Simulation summary

When the second transition state in the aqueous cleavage of the Si-Si bond of SiH3-SiH3 (a cluster model of silicon) by OH⁻ with N(CH3)4⁺ (3 further explicit waters, etchant at 1 mol/L, its parts already together, associative path; at this point: Si-Si breaks) is calculated with B3LYP-D4/C-PCM, the Si-Si distance (bond to the leaving group) is 2.732 Å and the magnitude of the imaginary frequency is 128 cm-1.

We ran HSE06 on r2SCAN+rVV10 geometries on w-Al0.67Sc0.33N:Ga with Ga at 16.7% of cation sites ((0001) epitaxial film, -2% biaxial strain, alloy modeled by one Al24Sc16Ga8N48 SQS, polarization reversal of 48 formula units along the lowest path found without constraints) (remark: not checked against measurements) and found that its switching barrier is 70.8 meV per formula unit.

We ran ωB97X-D3(BJ) on gaseous SbO2Br⁻ (doublet, anion of: bromodioxoantimony) and found that its Sb-O distance (center to ligand) is 1.840 Å, its Sb-Br distance is 2.613 Å, its Br-Sb-O angle is 105 degrees and its O-Sb-O angle is 119 degrees.

We ran DFT (r2SCAN) on Al1 Rh1 [Pm-3m] (shear plane (112), shear direction [-1-11], remaining stresses zero) and found that its true shear stress (at 1.4% shear strain) is 1.59 GPa, its true shear stress (at 3.5% shear strain) is 3.34 GPa, its true shear stress (at 7% shear strain) is 4.87 GPa, its true shear stress (at 10.5% shear strain) is 6.62 GPa, its true shear stress (at 14% shear strain) is 8.38 GPa and its true shear stress (at 17.5% shear strain) is 9.98 GPa.

When the aqueous conversion of [Hf(C6H4O2)(OH)4]²⁻ (octahedral, singlet, ligand bound by 2 phenolic O) to [Hf(C6H5O2)(OH)5]²⁻ (octahedral, singlet, ligand bound by 1 phenolic O, protonated at phenolic O) (balanced by liquid water; ligand, in any protonation state: catecholate) is calculated with PBE0-D3(BJ)/SMD//B3LYP-D4 with no outer waters (remark: not checked against measurements), the standard Gibbs energy change at 25 °C is 27.0 kJ/mol.

We ran HISS on V_O + H near the interface of a-HfO2 on a-InGa3Zn2O8 (distance from interface 1 into the amorphous InGa3Zn2O8: 1.4 Å) (remark: one site in one model; a metastable level in HSE06; the passivant doesn't stay bonded at the defect; includes a wider rearrangement of the stack; the same calculation in HSE06 missed its lab check) and found that its transition level above valence band of amorphous InGa3Zn2O8 (+2/+1) is 2.73 eV.

When the second transition state in the aqueous cleavage of the Si-Cl bond of SiH(SiH3)2-Cl (a cluster model of silicon after a halogen's etch) by water (3 further explicit waters, in pure water, associative path; at this point: Si-Cl breaks and H transfer) is calculated with B3LYP-D4/C-PCM, the Si-Cl distance (bond to the leaving group) is 2.708 Å and the magnitude of the imaginary frequency is 562 cm-1.

We ran PBEsol (partly with r2SCAN force constants) + T-matrix and Boltzmann transport on a H interstitial (H_i) in corundum-type Ga2O3 (direction-averaged, q = +1, n_def = 1e20 cm⁻³, carrier-phonon scattering not included) (remark: the same calculation in r2SCAN missed its lab check on dopants that give free carriers; the defect's scattering is probably a little low) and found that its lattice thermal conductivity at 300 K (free paths limited by boundaries to 20 nm) is 5.44 W/(m K), its lattice thermal conductivity at 300 K (free paths limited by boundaries to 100 nm) is 8.29 W/(m K) and its lattice thermal conductivity at 300 K (free paths limited by boundaries to 1000 nm) is 12.1 W/(m K).

We ran r2SCAN+rVV10 on polar orthorhombic (Pca21) HfO2 ((011) film at -1% biaxial strain, single domain, axis 1 the long one and 3 along the polarization as counted from fluorite) (remark: not checked against measurements) and found that its piezoelectric constant d33,f of a clamped film (along its normal) is -1.02 pm/V.

When cyclo[CH(SiI3)CHCHCHCH]* on Si-terminated CoSi2(111) is calculated with detailed balance with unit sticking on optB88-vdW//rev-vdW-DF2 (remark: the same calculation in rev-vdW-DF2 missed its lab check on binding energies), the log10 of the desorption rate constant in s⁻¹ (200 °C) is 7.4, the log10 of the desorption rate constant in s⁻¹ (300 °C) is 9.5 and the log10 of the desorption rate constant in s⁻¹ (400 °C) is 11.0.

When an added W atom in a-Ti47N33O20 (geometry-optimized from the largest cavities, site average) is calculated with PBEsol on r2SCAN geometries (remark: not checked against measurements; a learned potential made the glass), the solution energy (against bulk W) is 1.91 eV.

When a two-atom system of uncharged Sn and Sb in free space (zero of energy at infinitely separated atoms, lowest electronic state obtained) is calculated with scalar-relativistic r2SCAN (remark: not checked against measurements), the interaction energy (0.35 Å apart) is 9396.9 eV, the interaction energy (0.4 Å apart) is 6554.2 eV, the interaction energy (0.45 Å apart) is 4766.1 eV, the interaction energy (0.5 Å apart) is 3543.1 eV, the interaction energy (0.6 Å apart) is 2011.3 eV and the interaction energy (0.7 Å apart) is 1172.7 eV.

When Si(100)-(2×1), with one H on each dimer atom, after replacing 3.4 H per nm² by I (1.18 nm² cell) is calculated with RPBE//r2SCAN+rVV10 (remark: r2SCAN+rVV10 missed its lab check on level shifts), the shift of the vacuum level from the unmodified surface (against the potential deep in the slab) is 0.47 eV.

We ran LC-ωPBE-D3(BJ)/SMD//B3LYP-D4 on F⁻-induced Si–C bond rupture in Si(OH)3-CH(SiH3)2 (a molecular model of SiC or SiCO) in aqueous media (3 additional explicit water molecules, 1 M etchant, associative mechanism) (remark: this method missed its lab check; the change with temperature is unreliable) and found that its log10 of the Eyring rate per bond in s⁻¹ (80 °C, 1 mol/L of etchant) is -7.5.

When the half-reaction [SbCl2(OH)4]⁻(aq) + 2 H⁺(aq) + 2 e⁻ → [SbCl2(OH)2]⁻(aq) + 2 H2O is calculated with PBE0-D3(BJ)/SMD//B3LYP-D4 with no outer waters (remark: the same calculation in ωB97M-V/SMD missed its lab check; the method's mean absolute error on like measurements is 0.38 V), the standard reduction potential vs SHE is 0.78 V.

We ran ωB97M-V/SMD//B3LYP-D4 on Ge–Ge bond rupture on OH⁻ attack in aqueous medium (germanium represented by the cluster Ge(GeH3)F2–GeH3) (3 additional explicit water molecules, 1 M etchant, associative mechanism) (remark: this method missed its lab check; the change with temperature is unreliable; ωB97M-V's barriers for Ge and SiGe are far above those from measured etch rates) and found that its Gibbs energy barrier at 80 °C (largest rise from the reactants or any minimum reached first) is 105.2 kJ/mol and its log10 of the Eyring rate per bond in s⁻¹ (80 °C, 1 mol/L of etchant) is -2.7.

When O-substituted PtSi(011) (Si-terminated, one Si → O, site depth 3.1 Å) (unit cell with b < a < c, O leaves the site during geometry optimization) is calculated with rev-vdW-DF2 (remark: a whole plane shifted sideways, so it may depend on the slab's size), the height of O above the clean surface's top atoms is -2.27 Å, the displacement of O from the lattice site is 1.73 Å, the distance from O to the nearest Si is 1.66 Å, the Bader charge of O is -1.58 e and the largest displacement of a host atom is 1.32 Å.

We ran RPBE//r2SCAN+rVV10 on the reaction H(g) → H(surface) on H/Cu(110) with 5.6 H atoms nm⁻² adsorbed on the originally clean surface (A = 0.72 nm² per surface cell) (remark: r2SCAN+rVV10 missed its lab check) and found that its mean reaction energy (from zero up to this coverage) is -2.30 eV.

When the gas-phase reaction IrCl(CO)3 + N2H4 → Ir(NH2NH)(CO)3 + HCl is calculated with collision-limit rate theory on ωB97M-V//ωB97X-D3(BJ) (remark: this method missed its lab check on rates; no saddle was found, and the real rate may be far lower), the log10 of an upper bound on the reaction probability per collision (100 °C, high-pressure limit) is -12.6, the log10 of an upper bound on the reaction probability per collision (200 °C, high-pressure limit) is -10.0, the log10 of an upper bound on the reaction probability per collision (300 °C, high-pressure limit) is -8.4 and the log10 of an upper bound on the reaction probability per collision (400 °C, high-pressure limit) is -7.2.

When the reaction AlMe3 → AlMe2* + Me* (AlMe3 = trimethylaluminium) at a full inhibitor layer of (dimethylamino)trimethylsilane (bound by SiMe3(NMe2) → SiC5H14N* + ½ H2; 1.9 per nm²), less one molecule per cell, on clean (0001) surface of ruthenium (slab cell with a surface area of 1.57 nm²) is calculated with optB88-vdW//r2SCAN+rVV10 (remark: not checked against measurements; from a constrained structure, not a true saddle), the transition-state energy (relative to the separated reactants) is -1.82 eV.

We ran harmonic transition-state theory on rev-vdW-DF2 on CH3CH2CH2(a) → CH3CHCH2(a) + H(a) on the Si-terminated (111) face of NiSi2 (remark: this method missed its lab check on barriers) and found that its log10 of the forward rate constant in s⁻¹ (200 °C) is -2.0, its log10 of the forward rate constant in s⁻¹ (300 °C) is 0.5, its log10 of the forward rate constant in s⁻¹ (400 °C) is 2.4 and its log10 of the backward rate constant in s⁻¹ (300 °C, per site at unit coverages) is 5.2.

When one Ag atom on free-standing pristine monolayer 1H-MoS2 (at the transition state for passing through) is calculated with r2SCAN+rVV10, the distance from the sheet's mid-plane is 0.00 Å, the Bader charge of Ag is 0.19 e, the Hirshfeld moment of Ag is 0.05 μB, the net spin moment is 1 μB, the shortest Ag-S distance is 2.37 Å and the shortest Ag-Mo distance is 2.44 Å.

When He trapped at a vacancy of N in TiN [Fm-3m] (He next to 3 Ti and 3 N, including the vacancy's formation, He taken from He gas, removed N referred to the pure element) is calculated with PBEsol on rescaled r2SCAN geometries (remark: not checked against measurements), the solution energy (without zero-point energy) is 6.11 eV and the solution energy (with zero-point energy from r2SCAN) is 6.20 eV.

We ran PW6B95-D3(BJ)//ωB97X-D3(BJ) on the insertion channel of the gas-phase SiCl2 + MoOCl4 reaction leading to MoO(SiCl3)Cl3 (remark: the same calculation in ωB97M-V missed its lab check on transition metals' reaction enthalpies) and found that its reaction enthalpy at 298 K is -194.0 kJ/mol.